Computed values

- Zr2C in P-3m1: rSCAN DOS within ~0.4 eV of EF 0.740 states/eV per atom
- SnSi₄C in Cm: DFT (PBEsol) DOS within ~0.4 eV of EF 0.196 states/eV per atom
- AlGaTe2 in P4/mmm, 1 + 1 superlattice: DFT (PBEsol) DOS within ~0.4 eV of EF 0.388 states/eV per atom, VRH shear modulus G 25.73 GPa, Young's modulus (Voigt–Reuss–Hill average) 67.30 GPa, Poisson's ratio (Voigt–Reuss–Hill average) 0.308, longitudinal wave speed cL in a polycrystal 3.927 km/s, isotropic aggregate VS 2.070 km/s
- MoWB in P4/mbm, 1 + 1 superlattice: r2SCAN meta-GGA DOS within ~0.4 eV of EF 0.548 states/eV per atom
- NbSeS in R3m, 4 + 4 superlattice: r²SCAN+D3(BJ) DOS within ~0.4 eV of EF 0.704 states/eV per atom, VRH shear modulus G 28.31 GPa, Young's modulus (Voigt–Reuss–Hill average) 71.47 GPa, C11 170.5 GPa, C12 60.36 GPa, C13 9.05 GPa
- FeNiAu₂ intermetallic in P4mm: DFT (PBEsol) DOS within ~0.4 eV of EF 0.793 states/eV per atom, spin polarisation near the Fermi level -57.92 %, largest local magnetic moment (spin contribution) 2.767 Bohr magnetons
- SrGeN in P4/nmm: DFT-LDA DOS within ~0.4 eV of EF 0.189 states/eV per atom
- HfZrFeNi in Amm2: r2SCAN meta-GGA DOS within ~0.4 eV of EF 0.817 states/eV per atom
- hafnium bismuth antimonide HfBiSb in P4/nmm, 1/1 superlattice: HSE06 hybrid DFT DOS within ~0.4 eV of EF 0.261 states/eV per atom, VRH shear modulus G 34.42 GPa, Young's modulus (Voigt–Reuss–Hill average) 91.07 GPa, C11 132.8 GPa, C13 39.74 GPa, C33 163.1 GPa
- TaNb₂Mo₃ intermetallic in Cmmm: DFT (PBEsol) DOS within ~0.4 eV of EF 0.683 states/eV per atom
- tantalum ditelluride in P6̄m2: rVV10 DOS within ~0.4 eV of EF 0.755 states/eV per atom
- hafnium arsenide Hf₂As in I4/mmm: DFT (PBEsol) DOS within ~0.4 eV of EF 0.551 states/eV per atom
- gold indium antimonide AuIn₄Sb in R3̄m: v2-sregTM DOS within ~0.4 eV of EF 0.420 states/eV per atom
- ZrScAl in P3m1, 2 + 2 superlattice: revTPSS DOS within ~0.4 eV of EF 1.078 states/eV per atom
- CuNi intermetallic in P6̄m2, 3/3 superlattice: vdW-DF DOS within ~0.4 eV of EF 1.005 states/eV per atom, spin polarisation near the Fermi level -49.03 %, largest local magnetic moment (spin contribution) 0.597 Bohr magnetons
- TaNi₃AlGa intermetallic in Pmmm, 1/1 superlattice: r2SCAN meta-GGA DOS within ~0.4 eV of EF 0.642 states/eV per atom
- B8 aluminum phosphide: OFR2 DOS within ~0.4 eV of EF 0.187 states/eV per atom
- TiSeS in R3m, 2/2 superlattice: DFT-LDA DOS within ~0.4 eV of EF 0.339 states/eV per atom
- Ir₄CoPtNi₂ intermetallic in P4̄m2, 1/1 superlattice: HSE06 hybrid DFT DOS within ~0.4 eV of EF 0.758 states/eV per atom
- tetragonal NbRu: DFT (PBEsol) DOS within ~0.4 eV of EF 1.101 states/eV per atom
- Ni₂AgPb intermetallic in I4/mmm: vdW-DF2 DOS within ~0.4 eV of EF 0.631 states/eV per atom
- cesium thulium oxide CsTmO₂ in R3̄m: LDA (VWN) DOS within ~0.4 eV of EF 2.010 states/eV per atom, spin polarisation near the Fermi level -99.70 %, largest local magnetic moment (spin contribution) 1.768 Bohr magnetons
- Ni6SnSb in Fm-3m, 1 + 1 superlattice: DFT-LDA DOS within ~0.4 eV of EF 0.634 states/eV per atom
- zirconium nickel silicide ZrNi₂Si₂ in I4/mmm: r2SCAN meta-GGA DOS within ~0.4 eV of EF 0.565 states/eV per atom